{"compound": "ScTi2VO6", "space_group": "R3, no. 146", "system": "neutral Ti self-interstitial (Ti_i), 40-atom supercell", "method": "r2SCAN", "remark": "doubtful", "density of electronic states g(E) within roughly 0.4 eV on either side of the Fermi level [states/eV per atom]": 0.293, "largest on-site spin moment [μB]": 2.040}
{"compound": "Mg2Zn3SSe4", "space_group": "Imm2, no. 44", "method": "PET-OMat-S (machine-learned potential)", "atomic volume [Å³ per atom]": 24.2}
{"compound": "ZnCuAl4O8", "space_group": "F-43m, no. 216", "method": "MACE-MPA-0 (machine-learned potential)", "arithmetic mean of the Voigt and Reuss shear moduli [GPa]": 86.44, "VRH Young's modulus [GPa]": 224.1, "maximum zone-centre phonon frequency ω_max of the modelled cell [1/cm]": 721.7, "energy relative to the composition-weighted average of ZnAl2O4 and CuAl2O4 in their Fd-3m forms [meV/atom]": -0.009, "Hill-averaged Poisson ratio": 0.296, "vL (polycrystal) [km/s]": 8.214}
{"compound": "Tl2BiAsTe4", "space_group": "P2/m, no. 10", "system": "neutral O interstitial defect (O_i), 32-atom cell, chemical potentials of the pure elements", "method": "PBEsol", "remark": "doubtful: the cell's symmetry or starting geometry may have kept it from a lower structure", "ΔEf [eV]": 0.04}
{"compound": "Sn8Bi2AsP3", "space_group": "Pm", "method": "MACE-MPA-0 (machine-learned potential)", "remark": "doubtful: it relaxed to a cell whose proportions differ from the given one's by over 8%", "atomic volume [Å³ per atom]": 26.5}
{"compound": "MgAu8Ga2", "space_group": "P-1", "system": "neutral Au vacancy (site 1 of 4), 33-atom cell", "method": "r2SCAN", "average outward relaxation of the first-neighbor shell around the defect [Å]": -0.093, "maximum host-atom displacement [Å]": 0.175}
{"compound": "ordered Ge0.0625Si0.9375", "space_group": "R3, no. 146", "method": "r2SCAN+SOC", "remark": "doubtful", "density of electronic states g(E) within roughly 0.4 eV on either side of the Fermi level [states/eV per atom]": 0.109}
{"compound": "SrAg2S2", "space_group": "Fddd", "system": "La substituting for Sr, 1 in 6", "method": "WC", "remark": "doubtful: it includes the strain energy of another functional's geometry", "substitutional energy [eV]": 0.18}
{"compound": "Co2TeO3Cl2", "space_group": "P2_1/m, no. 11", "system": "isolated sheet, 1-layer-thick film", "method": "N12", "largest on-site spin moment [μB]": 2.439}
{"compound": "WRhPt(100) surface", "space_group": "Imm2, no. 44", "system": "film thickness 5.5 Å", "method": "r2SCAN+SOC", "remark": "doubtful: it includes the strain energy of another functional's geometry", "surface energy σ [J m-2]": 2.63}
{"compound": "Fe7Co", "space_group": "P-6m2", "system": "(11-20) surface, 3.6 Å film", "method": "r2SCAN", "remark": "doubtful: the cells may differ in a second way, such as a distortion that only some of them made, so their differences needn't come from the stated change", "electron work function [eV]": 3.79}
{"compound": "Ti3Pd4In2", "space_group": "P-3m1, no. 164", "method": "LDA", "remark": "doubtful: it includes the strain energy of another functional's geometry", "ΔEf [eV/atom]": -0.53}